Simulation summary

| Compound | Space group | Method | Reflectance at 450 nm [%] | Reflectance at 550 nm [%] | Reflectance at 633 nm [%] | Reflectance at 650 nm [%] |
|---|---|---|---|---|---|---|
| monoclinic Ca8Pt2Bi | #12 | r2SCAN meta-GGA | 41 | 47 | 55 | 56 |
| hexagonal CaAuAs | #194 | r2SCAN meta-GGA | 44 | 49 | 49 | 47 |
| tetragonal LaRh2B2C | #139 | r2SCAN meta-GGA | 50 | 49 | 48 | 48 |
| monoclinic LaRuGa2 | #11 | r2SCAN meta-GGA | 50 | 54 | 54 | 53 |
| AuSi | C2/m | r2SCAN meta-GGA | 51 | 52 | 53 | 52 |
| tetragonal BaCuAl6 | #123 | r2SCAN meta-GGA | 61 | 57 | 56 | 55 |
| tetragonal TiCo2Al3 | #123 | r2SCAN meta-GGA | 44 | 46 | 50 | 51 |
| WPd9Zn2 | P4/mmm | r2SCAN meta-GGA | 60 | 63 | 68 | 69 |
| orthorhombic YCd3 | #63 | r2SCAN meta-GGA | 53 | 58 | 62 | 63 |
| tetragonal BaMg2ZnSi | #107 | r2SCAN meta-GGA | 50 | 53 | 57 | 57 |
| monoclinic ZrPtZn11 | #12 | r2SCAN meta-GGA | 51 | 54 | 59 | 60 |
| monoclinic Pd8CuAl2 | #12 | r2SCAN meta-GGA | 55 | 59 | 63 | 63 |